Simulation summary

MgMn$_4$O$_8$ (space group Imm2) / r2SCAN+U / calculated smallest direct band-gap energy E$_g$,dir: 1.40 eV
RuSF3 (space group Cc) / r²SCAN / calculated smallest direct band-gap energy E$_g$,dir: 0.49 eV
CdCrF$_5$ (space group C2/c) / r2SCAN+U / calculated smallest direct band-gap energy E$_g$,dir: 3.34 eV
BaF$_8$Xe (space group P1) / r²SCAN / calculated smallest direct band-gap energy E$_g$,dir: 3.62 eV